Calculated properties

Formula; System; Theory; Remark; Principal ¹¹B hyperfine value (smallest in size) [MHz]; Principal ¹¹B hyperfine value (middle in size) [MHz]; Principal ¹¹B hyperfine value (largest in size) [MHz]; Core-polarization part of the isotropic ¹¹B hyperfine coupling [MHz]
c-boron nitride; Cr_B, charge 0, spin 3/2, about C2v symmetry, nucleus: B with 4 N at 1.49 to 1.58 Å, 2.64 Å from the atom with the most spin, mean of 2 alike; HSE06; in a test radical the isotropic part was over 25% off the all-electron value; 0.93; 1.42; 4.87; -0.01